First-principles data

Compound	Case	Theory	Remark	Result
hydroxylated monoclinic HfO₂(1̄11) with 2.3 terminal OH, 2.3 bridging OH and 2.3 H₂O per nm², with BCl₃ adsorbed	intact molecule, surface coverage 0.76 nm^-2	r2SCAN+rVV10	partly dissociated, with a bond stretched by over 18%; a bond of the surface opens	minimum Cl-Hf distance between adsorbate Cl and surface Hf 2.71 angstrom; minimum B-O distance between adsorbate B and surface O 1.36 angstrom; O-H(surf)···Cl hydrogen bond length (shortest, H···Cl) 2.23 angstrom; largest Δr(B–Cl) upon adsorption 0.323 angstrom
Cl/HfSi(210) (adatom, Si-terminated surface, b < c < a)	-	rev-vdW-DF2	-	nearest surface Hf distance from adsorbate Cl 2.37 angstrom